Calculated properties

formula  system  theory  remark  share of the named motion in the band [%]
hydroxylated monoclinic ZrO2(-111), with 4.5 bridging OH per nm²  band of the bend of OH bonded to Hf and two Zr (the lower in wavenumber of 2 such; one mode per cell) at the reacting site after the step O-HfCl3* + H2O → O-HfCl2(OH)* + HCl (earlier: HfCl4 binds at O-H and loses Cl as HCl), 1.3 nm² cell  r²SCAN+rVV10  the product may have lower forms  79
α-cristobalite SiO2(101) with 4.9 single silanols per nm²  band of the bend of OH bonded to Si (mixed with the Si-O stretch of OH bonded to Si; motion of the slab's own bonds; 4 modes per cell) at the reacting site before the step O-H* + MoOCl4 → O-MoOCl3* + HCl, 1.6 nm² cell  r²SCAN+rVV10  -  61
amorphous InGaZnO4 with a surface OH density of 6.9 nm⁻²  band of the rock of CH3 bonded to Al (2 modes per cell) at the reacting site after the step O-H* + O-AlMe2* → (O)2AlMe* + CH4 (earlier: AlMe3 monomer binds at O-H and loses Me as CH4), 1.2 nm² supercell  r²SCAN+rVV10  one small patch, and a learned potential made the glass; noisy force constants; the product may have lower forms  49
H-covered Si(001)-2×1  band of the twist of BH2 bonded to Ge and Si (mixed with the Ge-B stretch of BH2 bonded to Ge and Si; one mode per cell) at the reacting site after the step BH3(g) + H* → BH2* + H2(g) (at a surface Ge atom next to Si), 2.4 nm² cell  r²SCAN+rVV10  the product may have lower forms  42
bare W(110)  band of the skeletal bend at W bonded to S and 10 W (mixed with the skeletal bend at S bonded to C and three W; W-S stretch of S bonded to C and three W; one mode per cell) at the reacting site after the step EtSH → SEt* + H* (EtSH dissociates at a bond to H), 1.1 nm² cell  r²SCAN+rVV10  the product may have lower forms  27
β-Si3N4(0001) with 6.0 NH2/nm² and 6.0 NH/nm²  band of the rock of NH2 bonded to two Si (one mode per cell) at the reacting site after the step N-H* + MoF6 → N-MoF5* + HF, 1.5 nm² supercell  r²SCAN+rVV10  other bonds also changed, which the equation doesn't show; the product may have lower forms  75
surface-hydroxylated α-Al2O3(0001) with bridge-bonded OH at an areal density of 15.3 nm⁻²  band of the bend of CH bonded to two C and Ru (mixed with the C-C stretch of CH bonded to two C and Ru; the 4th highest in wavenumber of 7 such; 2 modes per cell) at the reacting site after the step Ru(chd)(CO)3 → Ru(chd)(CO)2* + CO (chd = 1,3-cyclohexadiene), 1.4 nm² supercell  r²SCAN+rVV10  the product may have lower forms  52
adsorbate-free GaN(10-10)  band of the skeletal bend at N bonded to two C, Ga and Hf (mixed with the skeletal bend at Ga bonded to four N; one mode per cell) at the reacting site after the step Hf(NMe2)4 → Hf(NMe2)3* + NMe2*, 1.0 nm² supercell  r²SCAN+rVV10  the product may have lower forms  36
clean Mo(110) surface  band of the umbrella of CH3 bonded to Mo and Si (mixed with the antisymmetric deformation of CH3 bonded to Mo and Si; 3 modes per cell) at the reacting site before the step Cl* + SiMe3* → SiMe3Cl (earlier: SiMe3Cl dissociates at its bond to Cl), 1.1 nm² supercell  r²SCAN+rVV10  -  57
clean Ir(111) surface  band of the bend of CH bonded to two C and Ir (mixed with the C-C stretch of CH bonded to two C and Ir; the highest in wavenumber of 5 such; 2 modes per cell) at the reacting site before the step C5H5* + H* → CpH (earlier: CpH dissociates at a bond to H), 1.0 nm² supercell  r²SCAN+rVV10  -  59
(2×2)-O/Ru(0001), 0.25 ML in hcp hollow sites  band of the antisymmetric deformation of CH3 bonded to In (mixed with the antisymmetric deformation of CH3 bonded to Ru; 4 modes per cell) at the reacting site after the step InMe3 → InMe2* + Me*, 1.0 nm² supercell  r²SCAN+rVV10  the product may have lower forms  80
clean Rh(111) surface  band of the antisymmetric deformation of CH3 bonded to Al (mixed with the antisymmetric deformation of CH3 bonded to Al and Rh; 2 modes per cell) at the reacting site before the step Cl* + AlMe2* → AlMe2Cl (earlier: AlMe2Cl monomer dissociates at its bond to Cl), 1.0 nm² supercell  r²SCAN+rVV10  -  76
hydroxylated MgO(111) surface (13.1 bridging OH/nm²)  band of the symmetric Hf-Cl stretch of Cl bonded to Hf (mixed with the motion of the slab's own bonds; one mode per cell) at the reacting site after the step O-H* + HfCl4 → O-HfCl3* + HCl, 0.9 nm² supercell  r²SCAN+rVV10  the product may have lower forms; less sure, as it couples to atoms that were held  57
adsorbate-free AlN(10-10)  band of the umbrella of CH3 bonded to N (mixed with the antisymmetric deformation of CH3 bonded to N; 7 modes per cell) at the reacting site after the step Hf(NMe2)4 → Hf(NMe2)3* + NMe2*, 0.9 nm² supercell  r²SCAN+rVV10  the product may have lower forms  77
pristine (010) face of beta-Ga2O3  band of the umbrella of CH3 bonded to N (mixed with the antisymmetric deformation of CH3 bonded to Si; 2 modes per cell) at the reacting site after the step SiMe3(NMe2) → SiMe3* + NMe2*, 1.4 nm² supercell  r²SCAN+rVV10  the product may have lower forms  69
hydroxylated h-La2O3(0001) (10.0 OH nm⁻²)  band of the bend of OH bonded to three La (mixed with the antisymmetric La-O stretch of O bonded to Hf and three La; skeletal bend at La bonded to eight O; the 4th highest in wavenumber of 4 such; one mode per cell) at the reacting site before the step O-H* + O-HfCl3* → (O)2HfCl2* + HCl (earlier: HfCl4 binds at O-H and loses Cl as HCl), 1.2 nm² supercell  r²SCAN+rVV10  one of several forms of this termination; less sure, as it couples to atoms that were held  27
clean Ge(100)-p(2×2) with buckled dimers  band of the antisymmetric deformation of CH3 bonded to N (mixed with the antisymmetric deformation of CH3 bonded to C; scissor of CH2 bonded to C and N; 7 modes per cell) at the reacting site after the step Hf(NEtMe)4 → Hf(NEtMe)3* + NEtMe*, 1.3 nm² supercell  r²SCAN+rVV10  the product may have lower forms  56
clean Al(111) surface  band of the bend of CH bonded to Al and two C (mixed with the bend of CH bonded to two C; one mode per cell) at the reacting site after the step RuCp2 → Ru(C5H5)* + C5H5*, 1.1 nm² supercell  r²SCAN+rVV10  the product may have lower forms  56
H:Si0.5Ge0.5(100)-2×1 with both atoms of every dimer singly H-terminated  band of the skeletal bend at N bonded to two C and Hf (mixed with the skeletal bend at Hf bonded to three N and Si; 3 modes per cell) at the reacting site after the step Si-H* + Hf(NEtMe)4 → Si-Hf(NEtMe)3* + HNEtMe, 1.2 nm² supercell  r²SCAN+rVV10  one random arrangement of the alloy; the product may have lower forms  41